First-principles data

Calculations on Pt4In (I4/m, no. 87) with DFT (r2SCAN) yield an energy width ΔE of the hyperbolic window of 0.00 eV and an average interband ε₂ between 800 and 2500 nm of 48.
Calculations on LaNi2Si (Cmcm, no. 63) with DFT (r2SCAN) yield an energy width ΔE of the hyperbolic window of 0.00 eV and an average interband ε₂ between 800 and 2500 nm of 32.
With DFT (r2SCAN), we obtain for VNiCuZn (P4mm, no. 99) an energy width ΔE of the hyperbolic window of 0.00 eV and an average interband ε₂ between 800 and 2500 nm of 44.
With DFT (r2SCAN), we obtain for Ta5Nb4Al (C2/m, no. 12) an energy width ΔE of the hyperbolic window of 0.00 eV and an average interband ε₂ between 800 and 2500 nm of 73.
Calculations on Sc4IrPd2Ag (R-3m, no. 166) with DFT (r2SCAN) yield an energy width ΔE of the hyperbolic window of 0.00 eV and an average interband ε₂ between 800 and 2500 nm of 33.
Calculations on Sr2Ni3PtSb4 (P-4m2, no. 115) with DFT (r2SCAN) yield an energy width ΔE of the hyperbolic window of 0.00 eV and an average interband ε₂ between 800 and 2500 nm of 30.
With r2SCAN+rVV10, we obtain for AuSn2Te (R-3m, no. 166) an energy width ΔE of the hyperbolic window of 0.00 eV and an average interband ε₂ between 800 and 2500 nm of 48.
With DFT (r2SCAN), we obtain for Y6Pt2Al (Immm) an energy width ΔE of the hyperbolic window of 0.00 eV and an average interband ε₂ between 800 and 2500 nm of 39.
With DFT (r2SCAN), we obtain for SrAuZn2In (Imm2, no. 44) an energy width ΔE of the hyperbolic window of 0.00 eV and an average interband ε₂ between 800 and 2500 nm of 29.
Calculations on YPd3Zn9 (C2/m, no. 12) with DFT (r2SCAN) yield an energy width ΔE of the hyperbolic window of 0.00 eV and an average interband ε₂ between 800 and 2500 nm of 65.
Calculations on Sc2Au3Zn (P-3m1) with DFT (r2SCAN) yield an energy width ΔE of the hyperbolic window of 0.00 eV and an average interband ε₂ between 800 and 2500 nm of 44.
With r2SCAN+rVV10, we obtain for Ag5Br4Cl2 (C2/m, no. 12) an energy width ΔE of the hyperbolic window of 0.01 eV and an average interband ε₂ between 800 and 2500 nm of 2.8.
Calculations on ErPtAl (Pnma, no. 62) with DFT (r2SCAN) yield an energy width ΔE of the hyperbolic window of 0.00 eV and an average interband ε₂ between 800 and 2500 nm of 37.
With DFT (r2SCAN), we obtain for SrYPd2Ga2 (P-3m1, no. 164) an energy width ΔE of the hyperbolic window of 0.10 eV and an average interband ε₂ between 800 and 2500 nm of 25.
With DFT (r2SCAN), we obtain for CaMg11Zn (C2/m, no. 12) an energy width ΔE of the hyperbolic window of 0.00 eV and an average interband ε₂ between 800 and 2500 nm of 64.
With DFT (r2SCAN), we obtain for La2Rh4PtSn3 (P-4m2, no. 115) an energy width ΔE of the hyperbolic window of 0.00 eV and an average interband ε₂ between 800 and 2500 nm of 37.